Compound; Symmetry; Theory; HSE06 bulk modulus [GPa]; G_HSE06 [GPa]; E (HSE06) [GPa]
TiGeO4; Cmmm; hybrid DFT (HSE06); 245; 138; 349
TiWO₄; P2₁/c; hybrid DFT (HSE06); 257; 114; 297